Calculated properties

| Crystal | Space group | Method | Formation energy per atom [eV atom⁻¹] |
|---|---|---|---|
| InAl₂AsBi₂ | P3m1, #156 | optB86b-vdW | 0.00 |
| YLuCu₂Te₄ | P2/m, #10 | optPBE-vdW | -0.87 |